| Formula | Symmetry | Theory | Sc 3d projected DOS at the Fermi level (states/eV per Sc atom) | Se 4p projected DOS at the Fermi level (states/eV per Se atom) | S 3p projected DOS at the Fermi level (states/eV per S atom) |
|---|---|---|---|---|---|
| Sc4SeS3 | Cmmm | r2SCAN | 0.81 | 0.074 | 0.045 |